Simulation summary

dimolybdenum carbide in Pbcn, #60, oxygen at an interstitial site, a further low-energy site, O surrounded by 6 Mo and 2 C, offset 2.04 Å from the closest undisplaced Mo position; RPBE on rescaled r2SCAN geometries (remark: not checked against measurements; the lowest interstitial has a host atom off its site, which may take a high barrier to reach); site energy relative to the r2SCAN minimum, O surrounded by 4 Mo with displaced host C, ZPE-uncorrected: 0.19 eV
rhodium silicide in Pnma, #62, phosphorus at an interstitial site, another low-energy configuration, substitutional P on the Si sublattice with the ejected Si left off-lattice, P with 6 Rh and 1 Si neighbors and 0.21 Å from the closest Si site of the perfect crystal; r2SCAN+rVV10 on rescaled r2SCAN geometries (remark: not checked against measurements; the lowest interstitial has a host atom off its site, which may take a high barrier to reach); energy relative to the most stable r2SCAN site (P with 6 Rh and 2 Si neighbors, host Si displaced off the lattice sites) excluding zero-point energy: 0.14 eV